Calculated properties

Ta in Im3̄m, strained +3.38% in shear between [001] and [110]; r²SCAN; average nearest-neighbor distance: 2.816 Å; distance from tantalum to the closest atom in its first coordination shell: 2.816 Å; longest Ta–neighbour distance in the first coordination sphere: 2.907 Å
ordered FeCu₂Se₀.₅S₁.₅ in Cm; r2SCAN+rVV10; mean atomic volume: 13.5 Å³/atom
zirconium tungsten vanadium sulfide Zr₂WVS₈ in Pmm2; rev-vdW-DF2; enthalpy of formation: -1.17 eV/atom
monoclinic BaBiO₃ in C2/m, [001] axis strained uniaxially by +1.5%; LDA (remark: doubtful: the gap is so narrow that the bands may be crossed or inverted); theoretical minimum direct energy gap: 0.997 eV
ordered Ga₀.₅Al₀.₅P₀.₅As₀.₅ in Pmm2, -3% biaxial strain in (001), no Poisson relaxation; HSE06; theoretical minimum direct energy gap: 2.147 eV
yttrium bismuth oxide Y₂BiO₂ in I4/mmm, +3.6% [100] uniaxial strain, lateral dimensions fixed; SCAN; average DOS within approximately ±0.2 eV of the Fermi level: 0.121 states/eV per atom
intermetallic Hg₃PdGa₂Al₃ in P6̄2m; PET-MAD-S 1.6 (machine-learned potential); lowest optical-branch frequency at the BZ center (negative for an imaginary mode): 35.27 cm⁻¹
Ir3B2 in Imma; vdW-DF3-opt1; average DOS within approximately ±0.2 eV of the Fermi level: 0.356 states/eV per atom
hafnium ruthenium germanide Hf₃Ru₄Ge₄ in Immm; PBEsol; mean atomic volume: 16.0 Å³/atom
intermetallic TiMnCo₆ in P4/mmm; r²SCAN (remark: doubtful); average DOS within approximately ±0.2 eV of the Fermi level: 0.707 states/eV per atom; spin polarization near the Fermi level: -57.04 %; highest spin magnetic moment among all atomic sites: 3.322 Bohr magnetons
Mg₃SSe₂ in P3m1; LDA; directional harmonic mean hole mass ⟨1/m_h*⟩⁻¹: 0.738 m₀
lanthanum titanium aluminum oxide LaTiAl₂O₆ in P4/mmm; SevenNet-0 (machine-learned potential); compression modulus: 220 GPa
lithium silver tantalum selenide LiAg₂TaSe₄ in I4̄, [100] axis strained uniaxially by -3%; LDA; theoretical minimum direct energy gap: 1.467 eV
copper niobium oxide CuNb₁₃O₃₃ in C2/m, biaxial ε_∥ = +1.5%, (100) plane; PBEsol; strain energy per atom: 5.464 meV/atom; average in-plane stress (tensile positive): 4.090 GPa
lithium scandium hafnium oxide LiScHf₂O₆ in R3; TASK; m_e*: 1.90 m₀
thallium rhodium selenide TlRhSe₂ in R3̄m, in the KRhSe₂ lattice; PET-OMat-S (machine-learned potential); Voigt–Reuss–Hill shear modulus: 22.19 GPa; Hill Young's modulus E_H: 56.85 GPa; elastic tensor component C11: 100.2 GPa; elastic tensor component C12: 27.65 GPa; elastic tensor component C13: 31.11 GPa; elastic tensor component C33: 42.38 GPa
strontium bismuth oxide Sr₂Bi₂O₇ in C2/m, in the Ba₂Bi₂O₇ lattice; vdW-DF-cx; m_e*: 0.46 m₀
ordered Zn₀.₅Hg₀.₅S₀.₂₅Se₀.₇₅ in P3m1, biaxial ε_∥ = +0.8%, (0001) plane; GAM; mean atomic volume: 27.9 Å³/atom
IrCr₂SbO₈ in Cmmm, [001] axis strained uniaxially by -0.75%; CHGNet 0.3.0 (machine-learned potential); mean atomic volume: 11.0 Å³/atom
InGa4P2As3 in Imm2, -3% uniaxial strain along [010]; PBEsol; mean atomic volume: 22.2 Å³/atom
gold germanide Au₃Ge in Pm3̄m; r²SCAN; isotropic aggregate V_P: 2.870 km s⁻¹; v_t (polycrystal): 0.422 km s⁻¹; elastic Debye temperature θ_D: 54.97 K
intermetallic UTi₂ in Fd3̄m; HSE03; theoretical bandgap: 0.00 eV
intermetallic CoAu₇ in I4/mmm; HSE12s; theoretical bandgap: 0.00 eV
CaGe₄O₉ in C2, biaxial ε_∥ = -0.5%, (010) plane; r²SCAN (remark: doubtful); directional harmonic mean hole mass ⟨1/m_h*⟩⁻¹: 4.410 m₀